First-principles data

SrRhAs (space group P63/mmc), (11-20) surface, 4.2 Å film by r2SCAN+SOC (remark: doubtful: it includes the strain energy of another functional's geometry) -> surface energy 0.99 J/m²
Al2SnI4Br2 (space group P1) by HSE06+D3 -> volume 40.9 Å³ per atom
Hf2Ta2AlC3 (space group P63/mmc, #194) by PBEsol -> formation energy -0.80 eV per atom
KNaMg2Bi2 (space group P4mm, #99), neutral magnesium antisite on the sodium site (Mg_Na), 24-atom cell, μi = μi(pure element) by MS0 (remark: doubtful: it includes the strain energy of another functional's geometry) -> formation energy 1.20 eV
HfSn2S6 (space group P-31m, #162) by LDA -> calculated smallest direct gap 0.723 eV
La2Pt2Au (space group P4/mbm), (101) surface, 12.1 Å film by HSE06 -> calculated band gap 0.00 eV
Pd2Ge (space group P31m, #157), indium-for-palladium substitution (In_Pd) (11-fold site), 1/18 substitution by rev-vdW-DF2 -> density of states within about 0.4 eV of the Fermi level 0.221 states/eV per atom
Pt2Si (diplatinum silicide) (space group P31m, #157) by MS-PBEl -> density of states within about 0.4 eV of the Fermi level 0.213 states/eV per atom
BaFeTeO6 (space group P312, #149), neutral vacant oxygen site (Va_O), 27-atom cell, μi = μi(pure element) by r2SCAN (remark: doubtful: the reference from which the result counts may be unsound) -> formation energy 1.42 eV
Ta4Mn5Al (space group P4/mmm, #123), neutral vacant tantalum site (Va_Ta) (8-fold site), cell size N_atoms = 40 by r2SCAN -> density of states within about 0.4 eV of the Fermi level 0.598 states/eV per atom, spin polarisation near the Fermi level -27.79 %, net spin moment of the cell 17.74 μB, largest spin moment on one atom 2.716 μB
ScHf3Pt2, (110)-oriented film, ≈8-Å-thick layer with the outermost Sc substituted by Li, indices in the ordered crystal's lattice basis by r2SCAN -> work function 3.49 eV
NbAl4 (space group Cm, #8) by WC -> calculated band gap 0.00 eV
MnTiF6 (manganese hexafluorotitanate) (space group Fm-3m, #225) by r2SCAN -> lattice constant a 7.922 Å
Ta2SnSe4 (space group Imm2, #44), (100)-oriented surface, 8.5 Å thick layer by PBEsol -> work function 4.22 eV
In4Ga2N5As (space group P1, #1), neutral gallium antisite on the indium site (Ga_In) (site 1 of 4), cell size N_atoms = 24 by PBEsol -> density of states within about 0.4 eV of the Fermi level 0.082 states/eV per atom
Ta2Si (ditantalum silicide) (space group I4/mcm, #140), (100)-oriented surface, 6.1 Å thick layer by r2SCAN -> mean distance to the nearest neighbour 2.575 Å, distance between the film's outermost nuclei 4.533 Å, shortest distance between two atoms 2.522 Å
TaCo2Al (space group Fm-3m, #225), chromium-for-aluminum substitution (Cr_Al), 1/8 substitution by PBEsol -> substitution energy 1.84 eV
NiBi (space group Cmcm), (100) surface, 7.4 Å film by r2SCAN+rVV10 -> surface energy 1.08 J/m²
CaB2SiO6 (space group R-3, #148) by r2SCAN+D4 -> calculated widest gap near the Fermi level 6.706 eV, calculated gap between filled and empty levels 6.706 eV
Ca2CdAsBi (space group Cmc21, #36), (110)-oriented surface, 8.6 Å thick layer by HSE06 -> calculated band gap 0.79 eV
Zn2SiO4 (space group R-3), Ga substituting for Zn (site 2 of 2), 1 in 12 by PBEsol -> calculated widest gap near the Fermi level 2.684 eV, calculated gap between filled and empty levels 0.000 eV; vs observed: undoped Zn2SiO4 (willemite, R-3): band gap = 5.4 eV
HfZr6N7 (space group I4/mmm, #139), oxygen-for-nitrogen substitution (O_N) (site 2 of 4), 7.14% O doping by r2SCAN+SOC -> density of states within about 0.4 eV of the Fermi level 0.331 states/eV per atom
NbMo3S2Se6 (space group P3m1), neutral S vacancy (site 1 of 2), 36-atom cell by HSE06 -> density of states within about 0.4 eV of the Fermi level 0.200 states/eV per atom
MgRuNiAl (space group F-43m), (110) surface, 12.6 Å film by r2SCAN -> work function 4.38 eV
Y4ScP5 (space group I4/m, #87) by HSE06 -> density of states within about 0.4 eV of the Fermi level 0.055 states/eV per atom
Ta2VRh (space group P42/mmc, #131), titanium-for-tantalum substitution (Ti_Ta), 1/16 substitution by r2SCAN+SOC (remark: doubtful: it includes the strain energy of another functional's geometry) -> substitution energy -0.40 eV
SnBi4S7 (space group Cm, #8) by PET-MAD-S 1.6 (machine-learned potential) -> formation energy -0.44 eV per atom
BaCaMn2O5 (space group P4/mmm), neutral Mn vacancy, 36-atom cell by r2SCAN (remark: not the ground state) -> mean outward shift of the defect site's first shell of neighbours 0.219 Å, largest shift of a host atom 0.318 Å
CsAcS2 (space group R-3m), (11-20) surface, 8.9 Å film by r2SCAN -> surface energy 0.60 J/m²
Sr2VN3 (space group C2/c, #15), (001)-oriented surface, 18.3 Å thick layer by HSE06 -> mean distance to the nearest neighbour 2.040 Å, distance between the film's outermost nuclei 17.05 Å, shortest distance between two atoms 1.695 Å
Zr4Rh4In3Ga (space group Imm2) by PET-MAD-S 1.6 (machine-learned potential) -> transverse speed of sound in a polycrystal 1.718 km/s, elastic Debye temperature 219.3 K
IrCoCu2Al6 (space group P3m1) by PBEsol -> density of states within about 0.4 eV of the Fermi level 0.289 states/eV per atom